Computed values

Within r²SCAN+rVV10, silicon (100)-(2×1) whose dimers each hold one OH and one hydrogen, all OH on the same side of the row, after 3.4 OH per nm² are replaced by chlorine (1.18 nm^2 surface supercell) (remark: from a provisional projection) is found to have a mean Cl-Si ICOHP (added Cl bonded to 1 Si) of -7.07 eV and a mean Cl-Si bond order ICOBI (added Cl bonded to 1 Si) of 0.89. NH₂/NH-terminated a-Si₃N₄ with 0.9 HCl/nm² adsorbed (rearranged structure) (1.16 nm^2 surface supercell) was studied in r²SCAN+rVV10 (remark: a rebuilt layer, which a real surface needn't reach; from a provisional projection; one patch of a glass that a learned potential made), where its mean Cl-Si ICOHP (added Cl bonded to 1 Si) equals -7.17 eV and its mean Cl-Si bond order ICOBI (added Cl bonded to 1 Si) equals 0.80. Within r²SCAN+rVV10, initially bare Si0.5Ge0.5(100), with buckled dimers (p(2×2)), after adsorbing 3.3 HCl per nm² (1.23 nm^2 surface supercell) (remark: from a provisional projection; one random arrangement of the alloy) is found to have a mean Cl-Si ICOHP (added Cl bonded to 1 Si) of -7.03 eV and a mean Cl-Si bond order ICOBI (added Cl bonded to 1 Si) of 0.89. HCl/SiO₂(0001) (α-quartz, 1.4 molecules nm⁻² adsorbed on the clean siloxane-bridged surface) (1.44 nm^2 surface supercell) was studied in r²SCAN+rVV10 (remark: a rebuilt layer, which a real surface needn't reach; from a provisional projection), where its mean Cl-Si ICOHP (added Cl bonded to 1 Si) equals -8.48 eV and its mean Cl-Si bond order ICOBI (added Cl bonded to 1 Si) equals 0.94. 4H-SiC(0001), with one H on each top Si atom, after adsorbing 4.1 HCl per nm² (0.98 nm^2 surface supercell) was studied in r²SCAN+rVV10 (remark: a rebuilt layer, which a real surface needn't reach; from a provisional projection; on the hexagonally stacked one of this polytype's two terraces), where its mean Cl-Si ICOHP (added Cl bonded to 1 Si) equals -7.38 eV and its mean Cl-Si bond order ICOBI (added Cl bonded to 1 Si) equals 0.87.